AuCuSn2 (P-3m1), (11-20) surface, 4.2 Å film; PBEsol; surface formation energy: 0.83 J m⁻²
rock salt ZrN(110) surface, 6.4 Å slab; LDA (remark: doubtful: it includes the strain energy of another functional's geometry); surface formation energy: 3.26 J m⁻²
ordered Mg$_{0.25}$Cd$_{0.5}$Zn$_{0.25}$O(11$\bar{2}$0) surface (P3m1, trigonal), 8.5 Å slab; PBEsol; surface formation energy: 0.84 J m⁻²
orthorhombic MgSiN$_{2}$(100) surface, 7.9 Å slab; PET-OMat-S (machine-learned potential); surface formation energy: 1.84 J m⁻²
InAlPAs (R3m), (11-20) surface, 6.2 Å film; PET-OMat-S (machine-learned potential); surface formation energy: 0.58 J m⁻²
TiTaSiGe(010) surface (Cm, monoclinic), 7.1 Å slab; PBE; surface formation energy: 1.71 J m⁻²
TaNbC(11$\bar{2}$0) surface (P3m1, trigonal), 4.7 Å slab; r²SCAN; surface formation energy: 3.39 J m⁻²
TiNiGe(010) surface (Pnma, orthorhombic), 3.7 Å slab; PBEsol; surface formation energy: 2.11 J m⁻²
NbNiSi(110) surface (F$\bar{4}$3m, cubic), 6.0 Å slab; WC (remark: doubtful: it includes the strain energy of another functional's geometry); surface formation energy: 2.22 J m⁻²
PbSeO3 (P21/m), (001) surface, 19.2 Å film; LDA (remark: doubtful: it includes the strain energy of another functional's geometry); surface formation energy: 0.26 J m⁻²
NiAl(11$\bar{2}$0) surface (R$\bar{3}$m, rhombohedral), 8.1 Å slab; PET-OMat-S (machine-learned potential); surface formation energy: 1.62 J m⁻²
NbC (F-43m), (110) surface, 10.3 Å film; PBE; surface formation energy: 1.94 J m⁻²; vs measured: NbC (Fm-3m): mean surface energy = 2.35 J/m²
AgCrSeTe(11$\bar{2}$0) surface (R3m, rhombohedral), 5.6 Å slab; PBEsol (remark: doubtful: it includes the strain energy of another functional's geometry); surface formation energy: 0.58 J m⁻²
In$_{2}$CS(11$\bar{2}$0) surface (P3m1, trigonal), 5.7 Å slab; PBEsol; surface formation energy: 0.92 J m⁻²
hcp Co(0001) surface (P6$_{3}$/mmc, hexagonal), 6.0 Å slab; PW91 (remark: doubtful: it includes the strain energy of another functional's geometry); surface formation energy: 2.17 J m⁻²; vs measured: Co (β (HCP), P63/mmc): mean surface energy = 2.1 J/m²
bcc Cr(110) surface, 4.0 Å slab; RPBE (remark: doubtful); surface formation energy: 3.06 J m⁻²; vs measured: Cr (bcc, Im-3m): mean surface energy = 2.2 J/m²
CrMnTe$_{2}$(11$\bar{2}$0) surface (P$\bar{3}$m1, trigonal), 8.4 Å slab; LDA (remark: doubtful: it includes the strain energy of another functional's geometry); surface formation energy: 0.75 J m⁻²
ordered ZnS$_{0.5}$Te$_{0.5}$(11$\bar{2}$0) surface (R3m, rhombohedral), 6.1 Å slab; PBEsol; surface formation energy: 0.33 J m⁻²
rock-salt SnSe (Fm-3m), (110) surface, 10.5 Å film; CHGNet 0.3.0 (machine-learned potential); surface formation energy: 0.13 J m⁻²
La$_{3}$SiI$_{5}$(010) surface (P$\bar{1}$, triclinic), 8.7 Å slab; PBEsol; surface formation energy: 0.09 J m⁻²
Al$_{2}$NP(11$\bar{2}$0) surface (P3m1, trigonal), 10.5 Å slab; r²SCAN+rVV10; surface formation energy: 0.41 J m⁻²
LaCu$_{2}$Si$_{2}$(100) surface (I4/mmm, tetragonal), 4.1 Å slab; PET-MAD-S 1.6 (machine-learned potential); surface formation energy: 1.46 J m⁻²
HfSnS$_{4}$(110) surface (Imma, orthorhombic), 7.7 Å slab; rev-vdW-DF2 (remark: doubtful: it includes the strain energy of another functional's geometry); surface formation energy: 0.55 J m⁻²
face-centered cubic Sn(001) surface, 9.5 Å slab; CHGNet 0.3.0 (machine-learned potential); surface formation energy: 0.20 J m⁻²; vs measured: Sn (I41/amd): mean surface energy = 0.685 J/m² (at the melting point)